First-principles data

According to r2SCAN and r2SCAN+rVV10, orthorhombic Ag3NbTe2Se2 (Cmm2, no. 35) has a na of 2.567, a nb of 2.528 and an index of refraction for c-polarized light of 2.491.